When ZrPdSi (zirconium palladium silicide) (space group Pnma) is calculated with PBEsol+DMFT at 600 K with a fixed double counting, the magnetic ions' share of the states at the poorer edge of the gap by DMFT, taken as 0 if there is no gap or a wide band sets it is 0.00 %.
When the Hf-Co-Pd-Sn compound Hf4CoPd5Sn4 (space group P-42m) (double counting: fixed, bands: pbesol, kelvin: 600) is calculated with PBEsol+DMFT at 600 K with a fixed double counting, the magnetic ions' share of the states at the poorer edge of the gap by DMFT, taken as 0 if there is no gap or a wide band sets it is 0.00 %.